Q: What does HSE06-D3(BJ) on r2SCAN+rVV10 geometries give for a bilayer of ZrSSe (Se-Zr-S from the bottom) on GaSe midway between AbbA BcA and AbbA CaB stacking (sites lettered from the bottom, anions in capitals, strained to a common lattice) (remark: not checked against measurements)?
A: The change in electrostatic potential from the bottom vacuum to the top vacuum is 25.8 mV.

Q: What does r2SCAN meta-GGA give for oxygen interstitial defect in a-In-Ga-O, In/Ga = 2/1 (at a site where it rests at charge 0 as a peroxide ion, with O bonded to Ga at 2.07 Å, In at 2.31 Å, In at 2.55 Å, and O bonded to In at 2.14 Å, In at 2.19 Å) (remark: a learned potential made the glass; not checked against measurements, and a related check on crystals missed; one site in one model)?
A: The transition level (0/2-) above E$_v$ is 0.74 eV.

Task: estimate the LC-ωPBE-D3(BJ)/SMD//B3LYP-D4 result for the aqueous reaction of HCl with Zr(OH)$_3$-NH$_2$ (a model cluster for the oxidised surface of zirconium nitride) that breaks the Zr–N bond (3 further explicit waters, etchant at 1 mol/L, its parts already together, a path on which the metal first binds the new group) (remark: this method missed its lab check; the metal has fewer neighbors than in many solids, so may react far more easily than its film; the metal may hold too few waters; ωB97M-V's barriers on metals are below measured ones).
Answer: log10(k$_{Eyring}$/s⁻¹) per bond at 25 °C with 1 mol/L pre-associated etchant 3.3

Task: estimate the LAK on r2SCAN geometries result for a Ga atom (with a share of the trapped electrons; neighbours O at 1.85, 1.99 and 2.05 Å; nearest metal Zn at 2.36 Å; 2.46 Å from the defect) at interstitial H (charge -1; as a hydroxyl; nearest metals Ga at 2.5 Å, Ga at 2.6 Å, Zn at 2.6 Å, Zn at 2.9 Å and Zn at 3.4 Å) in amorphous GaZnO_x (Ga/Zn = 1/1) (remark: such values missed their lab check; a learned potential made the glass; metals trap two of the electrons; includes a lasting rearrangement of the glass).
Answer: NQCC C_Q for Ga-71 -43.5 MHz and asymmetry parameter η of the electric field gradient tensor 0.15

Task: estimate the PBEsol ΔSCF on r2SCAN+rVV10 geometries result for a Hf atom (bonded to 4 F, and to 2 O of the surface) of intact adsorbed HfF4 on ZrO$_2$(-111) (monoclinic, hydroxylated, bridging OH at 4.5 nm⁻²) (coverage 0.75 per nm²) (remark: not checked against measurements; a bond of the surface opens; less sure for a transition metal in a compound).
Answer: Hf 4f7/2 CLS relative to Hf coordinated to 4 F in an isolated HfF$_4$ molecule -3.16 eV

Task: estimate the ωB97M-V/SMD//B3LYP-D4 result for the aqueous cleavage of the Si-Ge bond of Si(GeH3)(OH)2-GeH3 (a cluster model of SiGe) by OH⁻ (6 further explicit waters, etchant at 1 mol/L, associative path) (remark: this method missed its lab check).
Answer: electronic complexation energy (reactant complex minus separated reactants) -91.4 kJ mol⁻¹, electronic energy change from the isolated reactants to the first TS (silicon–oxygen bond formation and hydrogen transfer) -21.5 kJ mol⁻¹, electronic energy of INT1 (adduct) relative to the isolated reactants -78.2 kJ mol⁻¹, electronic energy of TS2 (Si-Ge bond cleavage) relative to the separated reactants -67.1 kJ mol⁻¹, relative electronic energy of the second intermediate (bond cleaved, new group at the center, separated reactants set to zero) -108.4 kJ mol⁻¹ and electronic energy of the third transition state (hydrogen transfer) with respect to the separated reactants -86.6 kJ mol⁻¹

Task: estimate the r2SCAN meta-GGA result for nickel grain-boundary diffusion along the CSL Σ5 (210)[001] symmetric tilt boundary in face-centred cubic rhodium (remark: this method missed its lab check).
Answer: segregation energy referenced to the solute's lowest-energy site in bulk Rh (negative values favor segregation) -0.18 eV

Task: estimate the r2SCAN+rVV10 result for a single Co adatom on one layer of pseudomorphic Pd on Cu(100) (remark: this method missed its lab check on metal adatoms; the added element's arrangement is assumed; one such structure, met by chance).
Answer: adsorption energy from the free atom, once it has entered or rearranged the surface -3.870 eV

Q: What does ωB97M-V/C-PCM//B3LYP-D4 give for Ge–Ge oxidation in Ge(OH)$_2$F–GeH$_3$ (Ge cluster model) by CH3CO3H(aq) (3 further explicit waters, etchant at 1 mol/L, multistep oxidation) (remark: this method missed its lab check)?
A: The G$_{rel}$ of the reactant complex (RC) at 25 °C, with the infinitely separated reactants set to zero is 24.8 kJ mol⁻¹, the relative Gibbs free energy of TS1 (Ge-O bond forming and 2 H transfers, 25 °C, separated reactants set to zero) is 63.3 kJ mol⁻¹, the ΔG(INT1, adduct) at 25 °C relative to separated reactants is 27.5 kJ mol⁻¹, the free energy of the second transition state (formation of the Ge–O bond) relative to the isolated reactants at 25 °C is 51.6 kJ mol⁻¹, the free energy of intermediate 2 (an adduct) with respect to the isolated reactants at 25 °C is 40.4 kJ mol⁻¹ and the Gibbs free energy change from the separated reactants to the product complex at 25 °C is -346.2 kJ mol⁻¹.

Task: estimate the r2SCAN on r2SCAN+rVV10 geometries result for a C atom (bonded to 2 H, N and C; one of 8 alike) of intact adsorbed Hf(NEt2)4 on hydroxylated monoclinic HfO2(-111), with 2.3 terminal OH and 2.3 bridging OH per nm² (coverage 0.57 per nm²) (remark: at best metastable, as a reacted form is lower).
Answer: Bader effective charge of carbon in the ground state 0.44 e, final-state partial charge on C from Bader analysis, including the charge of the core hole -0.70 e, extra electrons in the adsorbate's Bader volumes with the core hole relative to the ground state (overestimate of charge transfer) 0.12 and highest minus lowest initial-state C 1s core-level shift (CLS) among like atoms 0.89 eV

Q: What does r2SCAN+rVV10//rev-vdW-DF2 give for the molybdenum film growth reaction Mo(PF$_3$)$_6$(g) + 18 CH$_3$CH(CH$_3$)OH(g) → Mo(s) + 18 CH$_3$C(CH$_3$)O(g) + 6 PH$_3$(g) + 18 HF(g) (remark: this method missed its lab check, putting depositions too far uphill)?
A: The Δ$_r$G at 400 °C, p$_i$ = 1 bar for every gas is -0.77 eV.

Task: estimate the ωB97X-D3(BJ) result for the exchange reaction HfI$_4$(g) + TiCl$_4$(g) → HfClI$_3$(g) + TiCl$_3$I(g).
Answer: interatomic distance R(Hf-Cl) of the newly created bond in the first product 2.31 Å, BO_Mayer(Hf–Cl) of the new bond in product 1 1.20, q$_{Hirshfeld}$(Hf) in product 1 0.45 e, distance between the newly bonded Ti and I atoms in the second product 2.50 Å, Mayer bond index for the Ti-I bond formed in the second product 1.30 and Hirshfeld partial charge q(Ti) in the second product 0.36 e